compound; space group; method; remark; result; measured
Hf2NbSiC4; P3m1, No. 156; MACE-MPA-0 (machine-learned potential); -; "single-crystal elastic constant C44 35.70 GPa; Voigt-Reuss-Hill Poisson ratio ν_VRH 0.373; polycrystalline longitudinal sound velocity 5.018 km/s; v_t (polycrystal) 2.256 km/s; Θ_D (elastic) 311.6 K"; -
Mn2Sb; P4/nmm; PBEsol+SOC; not the ground state; magnetization M 1.6 μB/atom; saturation moment per atom = 0.624 μB
Cd2Si2PSbAs2; C2; DFT-PBEsol; -; atomic volume 24 A^3/atom; -
RbAuO2; Cmcm; DFT-r2SCAN; -; formation enthalpy -0.9 eV/atom; -